DFT results

crystal, system, method, remark, reaction barrier measured from the adsorbed reactant [eV]
reaction Ru(CH2CHCHCH2)(PhEt)* → Ru(cyclo[C(CH2CH2)CHCHCHCHCH])(CH2CHCHCH2)* + H* on Ru(10-15) precovered with 1.2 PhEt per nm², "1.69 nm² cell, PhEt: ethylbenzene", RPBE//rev-vdW-DF2, "an adsorbate's ring lies on the surface, and has nearly left its metal; the barrier may be too high, as the path starts above the reactants' lowest state", 1.61
the reaction Ru(cyclo[C(CH2CH2)CHCHCHCH])(EtCp)* → Ru(EtCp)* + cyclo[C(CH2CH2)CHCHCHCH]* on Al/Ru-terminated RuAl(110), -, r2SCAN+rVV10//rev-vdW-DF2, "the same calculation in rev-vdW-DF2 missed its lab check; an adsorbate's ring lies on the surface, and has nearly left its metal; the slab's lower magnetic state isn't used", 0.68